Q: What does B3LYP-D4/C-PCM give for the second intermediate in the aqueous cleavage of the Si-Si bond of SiH2(SiH3)-SiH3 (a cluster model of silicon) by water (helped by NH3) (3 further explicit waters, etchant at 1 mol/L, associative path; at this point: with the bond broken and a new group on the center)?
A: The Si-Si distance (bond to the leaving group) is 4.148 Å, the Si-O distance (new bond) is 1.666 Å and the angle between the new bond and the bond to the leaving group is 44 degrees.

Task: estimate the B3LYP-D4/C-PCM result for the transition state in the aqueous cleavage of the Si-Si bond of SiH(SiH3)2-SiH3 (a cluster model of silicon) by acid hydrolysis with H3O⁺ (3 further explicit waters, etchant at 1 mol/L, direct path with no adduct; at this point: Si-O forms, Si-Si breaks and 2 H transfers).
Answer: Si-Si distance (bond to the leaving group) 3.126 Å, magnitude of the imaginary frequency 785 cm-1, Si-O distance (forming bond) 1.845 Å and angle between the forming bond and the bond to the leaving group 178 degrees